{"compound": "norsethite BaMgC2O6", "space_group": "R-3c", "method": "PBE0@PBE", "theoretical band gap E_g [eV]": 7.32}